Computed values

When Si5 Sn1 [#119] is calculated with PBEsol on HSE06 bands + spin-orbit coupling (remark: doubtful), the mean mobility of electrons over crystal directions at room temperature is 804.1 cm² V⁻¹ s⁻¹, the in-plane (basal) electron mobility at room temperature is 1157 cm² V⁻¹ s⁻¹, the electron mobility along the c axis at room temperature is 99.24 cm² V⁻¹ s⁻¹, the μ_e along the stress axis at room temperature is 99.24 cm² V⁻¹ s⁻¹, the μ_n (⊥ stress, avg., 300 K) is 1157 cm² V⁻¹ s⁻¹ and the directionally averaged hole mobility at room temperature is 4171 cm² V⁻¹ s⁻¹.
When NaAlTe2 [I-42d] (on the lattice of AgAlTe2) is calculated with PBEsol, the frequency of the lowest Γ-point optical mode (negative values denote imaginary frequencies) is -36.69 cm^-1.